DFT results

orthorhombic ZrZn2Al2 in Cmmm
functional: r²SCAN
net spin moment: 0.0 μ_B/atom